| Compound | Space group | Theory | Remark | Formation enthalpy [eV atom⁻¹] |
|---|---|---|---|---|
| Sn2S2SeTe | P21/m | BEEF-vdW | doubtful: it includes the strain energy of another functional's geometry | -0.28 |
| Ti-In compound Ti5In11 | P4mm | LDA | doubtful: it includes the strain energy of another functional's geometry | -0.16 |
| mercury tin sulfide Hg3SnS4 | Pm-3m | PBEsol | doubtful | -0.19 |
| Ag-In-Bi compound Ag12In3Bi | Im-3m | PET-OMAD-S (machine-learned potential) | - | -0.02 |
| Y-Pd-Hg compound Y3Pd2Hg4 | C2/m | LDA | doubtful: it includes the strain energy of another functional's geometry | -0.91 |
| iron indium oxide Fe2InO | I4_1/amd | BEEF-vdW | not the ground state | -0.20 |
| Au4Ga3Pb3 | P3m1 | r2SCAN | - | -0.12 |
| vanadium chromium phosphide VCrP | P-31m | mBEEF | doubtful: it includes the strain energy of another functional's geometry | -0.08 |